Q: What does ωB97X-D3(BJ) give for an intermediate in the formation of SiH(NH2)3 and HCl from SiHCl(NH2)2 and NH3 by vapor-phase protonolysis (singlet, whose only reacting bonds are the old H-N and the new Si-N)?
A: The H–Cl distance (bond formed in the reaction) is 1.83 Å and the H–Cl Mayer BO (bond made in the reaction) is 0.36.

Q: What does ωB97X-D3(BJ) give for the gas-phase TS for protolytic formation of WOClI3 from WOCl2I2 and HI with release of HCl (singlet path)?
A: The forming H–Cl bond length is 1.86 Å and the Mayer bond index for the forming H-Cl bond is 0.20.

Q: What does ωB97X-D3(BJ) give for the encounter complex in the gas-phase protolytic reaction of Sn(OH)Cl with H2O yielding Sn(OH)2 and HCl (singlet)?
A: The H–Cl distance (bond formed in the reaction) is 2.78 Å and the H–Cl Mayer BO (bond made in the reaction) is 0.03.

Q: What does ωB97X-D3(BJ) give for the gas-phase protolysis MnCp2 + HCl → MnCpCl + CpH?
A: The bond distance d(H–Cl) (reactant 2, reacting bond) is 1.28 Å and the Mayer bond order (MBO) of the reactive H–Cl bond in the second reactant is 0.99.

Task: estimate the ωB97X-D3(BJ) result for the gas-phase protolysis RhCl3F3 + HCl → RhCl4F2 + HF.
Answer: bond distance d(H–Cl) (reactant 2, reacting bond) 1.28 Å and Mayer bond order (MBO) of the reactive H–Cl bond in the second reactant 0.99

Q: What does ωB97X-D3(BJ) give for the gas-phase TS for protolytic formation of GeCl3OCH(CH3)2 from GeCl4 and CH3CH(CH3)OH with release of HCl (singlet path)?
A: The forming H–Cl bond length is 1.62 Å and the Mayer bond index for the forming H-Cl bond is 0.45.

Q: What does ωB97X-D3(BJ) give for the encounter complex in the gas-phase protolytic reaction of W(NH2)2Cl4 with NH3 yielding W(NH2)3Cl3 and HCl (singlet)?
A: The H–Cl distance (bond formed in the reaction) is 2.32 Å and the H–Cl Mayer BO (bond made in the reaction) is 0.04.

Task: estimate the ωB97X-D3(BJ) result for the transition state of the gas-phase reaction HfCpCl3 + Si(NH2)(OSiH3)3 → Hf(NHSi(OSiH3)3)CpCl2 + HCl (singlet path; second reactant: a molecular model of an amino group on oxide; surface modeled: silicon oxynitride) (remark: another of the model's groups binds in the highest saddle, which may lie too low).
Answer: forming H–Cl bond length 1.34 Å and Mayer bond index for the forming H-Cl bond 0.80

Task: estimate the ωB97X-D3(BJ) result for the encounter complex in the gas-phase protolytic reaction of ZrCl4 with PH3 yielding Zr(PH2)Cl3 and HCl (singlet).
Answer: H–Cl distance (bond formed in the reaction) 3.63 Å and H–Cl Mayer BO (bond made in the reaction) 0.00

Q: What does ωB97X-D3(BJ) give for the encounter complex in the gas-phase protolytic reaction of Ni(CH3O)Cl with CH3OH yielding Ni(CH3O)2 and HCl (triplet)?
A: The H–Cl distance (bond formed in the reaction) is 2.95 Å and the H–Cl Mayer BO (bond made in the reaction) is 0.02.

Task: estimate the ωB97X-D3(BJ) result for the reactant complex of the gas-phase protolysis TiCp(OH)2Cl + H2O → TiCp(OH)3 + HCl (singlet).
Answer: H–Cl distance (bond formed in the reaction) 2.83 Å and H–Cl Mayer BO (bond made in the reaction) 0.00

Task: estimate the ωB97X-D3(BJ) result for the encounter complex in the gas-phase protolytic reaction of GeCl3OH with H2O yielding GeCl2(OH)2 and HCl (singlet).
Answer: H–Cl distance (bond formed in the reaction) 3.02 Å and H–Cl Mayer BO (bond made in the reaction) 0.00

Q: What does ωB97X-D3(BJ) give for the reactant complex of the gas-phase protolysis Zr(CH3O)3Cl + CH3OH → Zr(CH3O)4 + HCl (singlet)?
A: The H–Cl distance (bond formed in the reaction) is 2.61 Å and the H–Cl Mayer BO (bond made in the reaction) is 0.03.

Task: estimate the ωB97X-D3(BJ) result for the gas-phase TS for protolytic formation of Ta(NH2)3Cl2 from Ta(NH2)2Cl3 and NH3 with release of HCl (singlet path).
Answer: forming H–Cl bond length 1.45 Å and Mayer bond index for the forming H-Cl bond 0.66